compound; method; remark; result
single hydrogen atom at an oxygen vacancy site in amorphous In-Ga-Zn oxide, cation ratio In:Ga:Zn = 3:1:2; HISS; "a learned potential made the glass; not checked against measurements; in r2SCAN it would probably ionise first at some sites"; "standard deviation across sites of the minimum activation energy for a single hop of H from a metal to a hydroxyl, in the +1 charge state 0.50 eV; SD over sites of the lowest one-hop barrier, H moving among the metal atoms, q = +1 0.54 eV"
O vacancy occupied by two H atoms in amorphous InGaZnO4 with a cooling rate of 3 K ps⁻¹; HSE06 (relaxed in HSE06); "a learned potential made the glass; not checked against measurements; in r2SCAN it would probably ionise first at some sites"; "SD over sites of the lowest one-hop barrier, H moving among the metal atoms, q = 0 0.32 eV; σ over sites of the lowest single-hop ΔE‡ for 2 M–H → M–H + OH at q = 0 0.43 eV; standard deviation among sites of the lowest energy barrier for two metal-bonded hydrogen atoms to combine into H2 in a single hop (charge 0) 0.16 eV"